Computed values

HSE06 run on wurtzite GaN, Mn(Ga)-Vac(N), charge +2, spin 3/2, about Cs symmetry, nucleus: Ga with 3 N at 1.89 to 1.90 Å, 3.48 Å from the atom with the most spin, mean of 2 alike (remark: may be spin-contaminated; the isotropic part lacks core polarization) finished: isotropic hyperfine parameter a(⁶⁹Ga) = -24.7 MHz, axial hyperfine coupling constant b of ⁶⁹Ga (with A∥ = a + 2b) = -8.50 MHz